Computed values

[DFT (r2SCAN)] trigonal TlCr(SeO4)2 [P-3, trigonal]: unsigned on-site spin magnetic moment (Cr, w/ SOC) = 2.41 μ_B
[r2SCAN+rVV10] monoclinic Rb3Ac2PaTe6 [C2/m, monoclinic]: unsigned on-site spin magnetic moment (Pa, w/ SOC) = 1.41 μ_B
[DFT (r2SCAN)] tetragonal CoPd9Pt2 [P4/mmm, tetragonal]: unsigned on-site spin magnetic moment (Co, w/ SOC) = 2.35 μ_B, unsigned on-site spin magnetic moment (Pt, w/ SOC) = 0.32 μ_B, net spin moment μS from a spin-orbit calculation = 5.67 μB per formula unit
[DFT (r2SCAN)] Al2PuAmO6 [Cm]: unsigned on-site spin magnetic moment (Pu, w/ SOC) = 4.24 μ_B, unsigned on-site spin magnetic moment (Am, w/ SOC) = 5.50 μ_B, net spin moment μS from a spin-orbit calculation = 10.70 μB per formula unit
[DFT (r2SCAN)] trigonal BaVTeO6 [P-31c, trigonal]: unsigned on-site spin magnetic moment (V, w/ SOC) = 0.77 μ_B
[DFT (r2SCAN)] orthorhombic NbCoPt2 [Pmmn, orthorhombic]: unsigned on-site spin magnetic moment (Co, w/ SOC) = 1.79 μ_B
[r2SCAN+rVV10] monoclinic Na3ReCl7 [Cm, monoclinic]: unsigned on-site spin magnetic moment (Re, w/ SOC) = 1.78 μ_B
[DFT (r2SCAN)] Yb5Ir3 [P4/ncc]: unsigned on-site spin magnetic moment (Yb, w/ SOC) = 0.29 μ_B